Calculated properties

crystal  symmetry  case  functional  remark  result
a free-standing (101) film of 6 cation layers cut from rutile (P42/mnm) TiO2  -  2×1 cell, with 2 × (O replaced by NH) on each face per 50 Å² cell  r²SCAN on r²SCAN+rVV10 geometries  not checked against measurements; sensitive to the arrangement of H  magnitude of the difference between its faces' vacuum levels 0.01 eV
Cu1 Ge6 Y2  Amm2  crystal structure from r2SCAN, cell edges b, a, c in order of increasing length  DFT-HSE06  -  ballistic conductance per area (across the (001) plane) 0.220 ×10¹⁵ S/m²; ballistic conductance per area (across the (100) plane) 0.336 ×10¹⁵ S/m²; ballistic conductance per area (across the (010) plane) 0.350 ×10¹⁵ S/m²; ballistic conductance per area (across the (110) plane) 0.312 ×10¹⁵ S/m²; ballistic conductance per area (across the (101) plane) 0.333 ×10¹⁵ S/m²; ballistic conductance per area (across the (011) plane) 0.347 ×10¹⁵ S/m²
cyclo[CH2CH2CH2CH2CHCH](ads) → cyclo[CH2CH2CH2CHCHCH](ads) + H(ads) over Al-terminated RuAl (100)  -  -  optB88-vdW//rev-vdW-DF2  not checked against measurements  reaction energy (each species adsorbed separately) -0.10 eV
amorphous In-Ga-Zn oxide (In:Ga:Zn = 2:2:1)  -  In atom (bonded to 6 O at 2.09 to 2.39 Å), defect-free, quenched sample 6  HSE06 on r²SCAN geometries  such values missed their lab check, which had only other elements; a learned potential made the glass  quadrupole coupling C_Q of ¹¹⁵In 235 MHz